DFT results

| Crystal | Case | Theory | Remark | Stable charge with the Fermi level at the VBM of bixbyite In2O3 [e] | Stable charge with the Fermi level at the CBM of bixbyite In2O3 [e] |
|---|---|---|---|---|---|
| W on In's site near the interface of amorphous Al2O3 on bixbyite In2O3(001) | 0.9 Å into the bixbyite In2O3 from interface 1 | HISS | one site in one model; shallow levels aren't counted | 3 | 2 |